Computed values

Within PBE+D3, MgCdZn6O8 (Cm) is found to have an electron effective mass of 0.15 m0.
wulfenite (lead molybdenum oxide) was studied in PBE, where its electron effective mass equals 1.01 m0.
Within optB88-vdW, a 2D sheet of W2Se3S (Cm) (2 layers) (remark: doubtful) is found to have an electron effective mass of 0.53 m0.
Within PBEsol, GaScAl2O6 (R3) is found to have an electron effective mass of 0.45 m0.
Within r2SCAN, Al3InGa2P2Sb4 (C2) is found to have an electron effective mass of 0.11 m0.
Mg3ZnF8 (Immm) was studied in PBEsol, where its electron effective mass equals 0.52 m0.
Within LDA, MgHgCd2Te4 (I-4) is found to have an electron effective mass of 0.06 m0.
HfZrSiGeO8 (Pm) was studied in PBEsol, where its electron effective mass equals 0.80 m0.
Mg4ZnO5 (Immm) was studied in PBEsol, where its electron effective mass equals 0.33 m0.
NaAgP4Bi2Se12 (P1) was studied in PBEsol (remark: doubtful), where its electron effective mass equals 0.99 m0.
ScLa2AlO6 (R-3) was studied in r2SCAN (remark: doubtful), where its electron effective mass equals 2.39 m0.
Within PBEsol, MgZnSc3AlO8 (R3m) is found to have an electron effective mass of 0.41 m0.
AlGa2B3N6 (Cm) was studied in PBEsol (remark: doubtful), where its electron effective mass equals 0.43 m0.
Within PBEsol, MgCdSSe (Pmm2) is found to have an electron effective mass of 0.16 m0.
Si3Ge3N8 (C2) was studied in revTPSS, where its electron effective mass equals 0.34 m0.
A 2D sheet of germanium monophosphide (C2/m) (2 layers) was studied in PBE+D3, where its electron effective mass equals 0.31 m0.
Ba4F4ICl3 (I4mm) was studied in PBE, where its electron effective mass equals 0.61 m0.
Within PBEsol, Ga2Al3PAs4 (I-4m2) is found to have an electron effective mass of 0.14 m0.
Within PBE, TaNb5N10 (Cm) is found to have an electron effective mass of 0.39 m0.
A 2D sheet of lead(IV) fluoride (I4/mmm) (2 layers) was studied in PBE+D3(BJ), where its electron effective mass equals 0.90 m0.
Within r2SCAN+D3(BJ), a 2D sheet of WMo2S3Se3 (Cm) (1 layer) is found to have an electron effective mass of 0.46 m0.
Within LDA, ZnGeO2 (Pm) is found to have an electron effective mass of 0.44 m0.
SnGe2Si7 (P1) was studied in r2SCAN+SOC, where its electron effective mass equals 0.26 m0.
Within LDA, LiAgBi2I8 (C2/m) (remark: doubtful) is found to have an electron effective mass of 0.37 m0.